Simulation summary

Crystal	Case	Method	Remark	Thermochemical threshold at 0 K [eV]
gas-phase ion-pair formation e⁻ + GeMe(CF3) → Ge(CF3)⁺ (rearranged) + CH3⁻ + e⁻	-	PBE0-D3(BJ)//ωB97X-D3(BJ)	not checked against measurements	10.25
the gas-phase ion-pair formation e⁻ + GaH3(OH2) → GaH3⁻ + H2O⁺ + e⁻	-	PBE0-D3(BJ)//ωB97X-D3(BJ)	not checked against measurements	12.50
gas-phase ion-pair formation e⁻ + Ge(OH)(Me-amd) → Ge(OH)⁺ + Me-amd⁻ + e⁻	Me-amd: N,N'-dimethylacetamidinato	B2GP-PLYP-D3(BJ)//ωB97X-D3(BJ)	not checked against measurements	8.87
the gas-phase ion-pair formation e⁻ + InH2(NHtBu) → InH(NHtBu)⁺ + H⁻ + e⁻	-	r²SCAN-D4//ωB97X-D3(BJ)	not checked against measurements	8.50
gas-phase dissociative electron attachment e⁻ + AlMe2(nBu) → AlMe(nBu) + CH3⁻	-	B2GP-PLYP-D3(BJ)//ωB97X-D3(BJ)	not checked against measurements	3.52
the gas-phase dissociative ionization e⁻ + GeOF2 → GeF2⁺ + O + 2 e⁻	-	B2GP-PLYP-D3(BJ)//ωB97X-D3(BJ)	not checked against measurements	14.45
gas-phase NH2⁺ formation via e⁻ + SnH2(NH2) → SnH2 + NH2⁺ + 2e⁻	-	ωB97M-V//ωB97X-D3(BJ)	not checked against measurements	13.19
gas-phase dissociative electron attachment e⁻ + Y(EtCp)2 → Y(EtCp) + EtCp⁻	-	r²SCAN-D4//ωB97X-D3(BJ)	not checked against measurements; a ground state's spin is unsure	2.78
process e⁻ + BBr2(SH) → BBr2 + SH⁻ (dissociative attachment, gas phase)	-	PBE0-D3(BJ)//ωB97X-D3(BJ)	not checked against measurements	2.20
the gas-phase dissociative electron attachment e⁻ + SnH2(iPr) → SnH(iPr)⁻ + H	-	B2GP-PLYP-D3(BJ)//ωB97X-D3(BJ)	not checked against measurements	0.92
dissociative attachment of a free electron to MgCl(NH2) (gas phase, products Mg(NH2)⁻ and Cl)	-	r²SCAN-D4//ωB97X-D3(BJ)	not checked against measurements	3.87
electron-impact dissociative attachment of MoBr(CO)4 gas forming Mo(CO)4 and Br⁻	-	PBE0-D3(BJ)//ωB97X-D3(BJ)	not checked against measurements	-0.72
gas-phase dissociative electron attachment e⁻ + InMe2(NEt2) → InMe2 + NEt2⁻	-	r²SCAN-D4//ωB97X-D3(BJ)	not checked against measurements	1.78
gas-phase ion-pair formation e⁻ + MoCl(NMe2) → Mo(NMe2)⁺ + Cl⁻ + e⁻	-	r²SCAN-D4//ωB97X-D3(BJ)	not checked against measurements	7.10
gas-phase dissociative ionization e⁻ + PhSH → C6H5S (SMILES [S]c1ccccc1) + H⁺ + 2 e⁻	parent molecule: benzenethiol	PBE0-D3(BJ)//ωB97X-D3(BJ)	not checked against measurements	16.90
gas-phase dissociative ionization e⁻ + SiH2(OMe) → SiH(OMe)⁺ + H + 2 e⁻	-	CCSD(T)//ωB97X-D3(BJ)	not checked against measurements	10.75
gas-phase dissociative electron attachment e⁻ + WCp(NO) → W(NO) + Cp⁻	-	ωB97M-V//ωB97X-D3(BJ)	not checked against measurements; a ground state's spin is unsure; spin-contaminated	2.57
gas-phase dissociative electron attachment e⁻ + ZnEt(NH2) → ZnEt⁻ + NH2	-	PBE0-D3(BJ)//ωB97X-D3(BJ)	not checked against measurements	2.72
the gas-phase dissociative electron attachment e⁻ + SiHClBr → SiHBr⁻ + Cl	-	r²SCAN-D4//ωB97X-D3(BJ)	not checked against measurements	2.15
gas-phase electron-impact dissociative ionization e + Rh(NH2)2 → Rh(NH2)⁺ + NH2 + 2e	-	B2GP-PLYP-D3(BJ)//ωB97X-D3(BJ)	not checked against measurements	10.43
dissociative attachment of a free electron to GaF3 (gas phase, products GaF2⁻ and F)	-	CCSD(T)//ωB97X-D3(BJ)	not checked against measurements	2.35
the gas-phase dissociative electron attachment e⁻ + SnMe2(vinyl) → SnMe(vinyl)⁻ + CH3	-	PBE0-D3(BJ)//ωB97X-D3(BJ)	not checked against measurements	0.68
the gas-phase ion-pair formation e⁻ + Zn(NMe2) → Zn⁺ + NMe2⁻ + e⁻	-	PBE0-D3(BJ)//ωB97X-D3(BJ)	not checked against measurements	9.26
gas-phase dissociative ionization e⁻ + Mo(NtBu)Me → MoMe⁺ + NtBu + 2 e⁻	-	ωB97M-V//ωB97X-D3(BJ)	not checked against measurements	11.27
the gas-phase dissociative ionization e⁻ + Ru(CO)2(PH3) → Ru(CO)2 + PH3⁺ + 2 e⁻	-	CCSD(T)//ωB97X-D3(BJ)	not checked against measurements	11.24
the gas-phase dissociative electron attachment e⁻ + AlMe2(NEtMe) → AlMe(NEtMe) + CH3⁻	-	ωB97M-V//ωB97X-D3(BJ)	not checked against measurements	3.65
gas-phase ion-pair formation e⁻ + Mo(iPrCp)2H2 → Mo(iPrCp)H2⁺ (rearranged) + iPrCp⁻ + e⁻	-	PBE0-D3(BJ)//ωB97X-D3(BJ)	not checked against measurements	9.57
dissociative attachment of a free electron to POCl2 (gas phase, products POCl⁻ and Cl)	-	ωB97M-V//ωB97X-D3(BJ)	not checked against measurements	0.28
the gas-phase dissociative electron attachment e⁻ + SiF(NMe2)3 → Si(NMe2)3 + F⁻	-	r²SCAN-D4//ωB97X-D3(BJ)	not checked against measurements	3.53
gas-phase dissociative electron attachment e⁻ + AlH(iBu) → AlH⁻ + iBu	-	ωB97M-V//ωB97X-D3(BJ)	not checked against measurements	1.61
gas-phase ion-pair formation e⁻ + AsH2(OiPr) → AsH(OiPr)⁺ + H⁻ + e⁻	-	B2GP-PLYP-D3(BJ)//ωB97X-D3(BJ)	not checked against measurements	9.95
gas-phase ion-pair formation e⁻ + SiHMe2Cl → SiHMeCl⁺ + CH3⁻ + e⁻	-	CCSD(T)//ωB97X-D3(BJ)	not checked against measurements	11.12